| formula | system | method | remark | result |
|---|---|---|---|---|
| 3C-SiC (F-43m) with Ge on 3.7% of the C sites (1.8×10²¹ cm⁻³) | periodic array of neutral dopants, at the undoped r2SCAN lattice, no spin-orbit coupling | r2SCAN | not checked against measurements | CBM shift upon doping, with host-core alignment -0.026 eV; CBM spectral weight 97 %; Ge-projected weight of the conduction-band edge 3.2 % |
| OH-terminated amorphous Al2O3 (7.2 OH nm⁻²) | reaction C4H11OSi* + H* → C4H12OSi at a full inhibitor layer of butylsilane (bound by SiH3(nBu) + H* → SiC4H11* + H2; 2.7 per nm²), surface cell area 1.11 nm² | transition-state theory on rev-vdW-DF2//r2SCAN+rVV10 | r2SCAN+rVV10 missed its lab check on layers' densities and losses; one patch of a glass that a learned potential made; the loss may only thin the layer; the reference surface relaxed to a lower form; the slab has a lower form | log10 of the net rate per site in s⁻¹ at 150 °C, for this reaction in the absence of competing ones 2.1; log10 of the net rate per site in s⁻¹ at 250 °C, for this reaction in the absence of competing ones 5.4; log10 of the net rate per site in s⁻¹ at 350 °C, for this reaction in the absence of competing ones 7.6; log10 of the net rate per site in s⁻¹ at 450 °C, for this reaction in the absence of competing ones 9.2 |
| TiN(100) (clean surface) | reaction RuO4 → RuO4* (between the inhibitors) at a full inhibitor layer of benzotriazole (bound by benzotriazole → C6H4N3* + ½ H2; 5.0 per nm²), 1.78 nm² slab cell, gas phase at 10 Pa | transition-state theory on r2SCAN+rVV10 | not checked against measurements; from a constrained structure, not a true saddle; the adsorbed precursor is ionized, so this holds only at about one per cell; the top may be a constrained point on the way into the layer; with estimated vibrations | log10 of the net rate per site in s⁻¹ at 150 °C, for this reaction in the absence of competing ones -24.8; log10 of the net rate per site in s⁻¹ at 250 °C, for this reaction in the absence of competing ones -20.0; log10 of the net rate per site in s⁻¹ at 350 °C, for this reaction in the absence of competing ones -16.6 |
| reaction intermediate of MoO2F2 + AlH(CH3)2 → MoH(O)2F + Al(CH3)2F (ligand exchange, gas phase) | singlet state, old and new bonds both present | PW6B95-D3(BJ)//ωB97X-D3(BJ) | not checked against measurements | enthalpy minus the summed enthalpies of the isolated reactants, all at 298 K -142.0 kJ mol⁻¹ |